Within r2SCAN with HSE06 band edges, magnesium at the indium position in monoclinic CuInW2O8 in C2/c, No. 15 is found to have a transition level below conduction band (0/-1) of 1.59 eV. HfZr2Ir2PdAl3 in Amm2 was studied in DFT-r2SCAN, where its field gradient Vzz (Ir) equals 44.3 ×10²¹ V/m², its field gradient's asymmetry (Ir) equals 0.02, its quadrupole coupling size (Ir) equals 874 MHz and its highest NQR line (Ir) equals 437 MHz. Within DFT-r2SCAN, monoclinic AgPdSe4 in P2/m, No. 10 is found to have a daylight through a 10 nm film of 28 %. Within r2SCAN+rVV10, the Zr3GeO8(001)/ZrS3(001) interface is found to have an interface dipole of 0.32 eV.